{"compound": "SrCaN2 (strontium calcium nitride)", "space_group": "C2/m, no. 12", "system": "T = 300 K", "method": "DFT (r2SCAN)", "heat capacity weighted anharmonic linewidth percent of frequency": 2.0}
{"compound": "KGaBiH (potassium gallium bismuth hydride)", "space_group": "P3m1, no. 156", "method": "r2SCAN+rVV10", "states at Fermi level with spin-orbit coupling [per eV per atom]": 0.004}
{"compound": "Fe6Al5Ge (iron aluminum germanide)", "space_group": "P2/m, no. 10", "method": "DFT (r2SCAN)", "log moment slope with log volume": 1.25, "hydrostatic bulk modulus [GPa]": 137}
{"compound": "beta-La2WO6", "system": "substitutional zirconium impurity at the lanthanum site (Zr_La), Wyckoff site 4a, (x, y, z) = (0.07, 0.08, 0.92), atomic chemical potentials minimizing the defect formation energy", "method": "r2SCAN with HSE06 band edges", "remark": "further charges may be stable", "formation energy with Fermi level in mid gap [eV]": -0.37}
{"compound": "Zn2TeS", "space_group": "Cm", "method": "DFT (r2SCAN)", "rms displacement along one axis at 298 K (Zn) [Å]": 0.114, "rms displacement along one axis at 298 K (Te) [Å]": 0.099, "rms displacement along one axis at 298 K (S) [Å]": 0.096}
{"compound": "HfCoIn intermetallic", "space_group": "Cmcm, no. 63", "method": "r2SCAN + spin-orbit coupling", "orbital moments (spins along c, Hf) [μB]": -0.008, "orbital moments (spins along a, Hf) [μB]": -0.007, "orbital moments (spins along a, Co) [μB]": 0.052}
{"compound": "LiOsO2F2", "space_group": "P21/c", "method": "DFT (r2SCAN)", "field gradient's asymmetry (Li)": 0.27, "field gradient Vzz (Os) [×10²¹ V/m²]": -21.5, "field gradient's asymmetry (Os)": 0.14}
{"compound": "La6PtTe5 (lanthanum platinum telluride)", "space_group": "C2/m, no. 12", "method": "r2SCAN+rVV10", "field gradient Vzz (Pt) [×10²¹ V/m²]": -18.4, "field gradient's asymmetry (Pt)": 0.29}
{"compound": "amorphous Hf0.32Ta0.27Bi0.24Zr0.17O2.015", "method": "DFT (r2SCAN)", "remark": "a learned potential made the glass", "static dielectric constant": 21.055}
{"compound": "K2Au(HF2)F4", "space_group": "P-1, no. 2", "method": "DFT (r2SCAN)", "field gradient Vzz (Au) [×10²¹ V/m²]": -22.6, "field gradient's asymmetry (Au)": 0.18}
{"compound": "GaP3O9", "space_group": "P21/c", "system": "at 600 K", "method": "DFT (r2SCAN)", "lattice thermal conductivity (a) [W/(m K)]": 1.6, "lattice thermal conductivity (b) [W/(m K)]": 1.4, "lattice thermal conductivity (c) [W/(m K)]": 1.9}
{"compound": "PdPtAu2 intermetallic", "space_group": "R3m, no. 160", "method": "DFT (r2SCAN)", "field gradient Vzz (Pt) [×10²¹ V/m²]": -7.94, "field gradient's asymmetry (Pt)": 0.00}
{"compound": "CdInBr3 (cadmium indium bromide)", "space_group": "Pnma, no. 62", "method": "r2SCAN+rVV10 and r2SCAN", "electron Frohlich coupling": 5.05, "electron polaron binding [meV]": 79}
{"compound": "ZrCl3", "space_group": "P63/mcm", "experiment": "a = 6.38 Å (β-TiCl3 type, X-ray diffraction)", "method": "DFT (r2SCAN)", "lattice constant a [Å]": 6.587, "lattice constant c [Å]": 6.044}
{"compound": "Th(NO3)2(OH)2·2H2O", "space_group": "C2/c, no. 15", "system": "holes", "method": "HSE06 + spin-orbit coupling", "remark": "The holes are so heavy that they may hop rather than move in bands, which the calculation assumes", "Seebeck coefficient at 900 K (doping 1e+18 per cm³) [μV/K]": 848, "Seebeck coefficient at 900 K (doping 1e+19 per cm³) [μV/K]": 650, "Seebeck coefficient at 900 K (doping 1e+20 per cm³) [μV/K]": 451, "Seebeck coefficient at 900 K (doping 1e+21 per cm³) [μV/K]": 252}
{"compound": "CsHgPO4", "space_group": "Pnma, no. 62", "method": "DFT (r2SCAN)", "quadrupole coupling size (Hg) [MHz]": 405, "highest NQR line (Hg) [MHz]": 203}